Simulation summary

| Crystal | Space group | Theory | Mixing energy relative to SiSSe and SnSSe in the P1 structure [meV/atom] |
|---|---|---|---|
| triclinic ordered Sn0.25Si0.75SSe | P1 | PBEsol | -5.376 |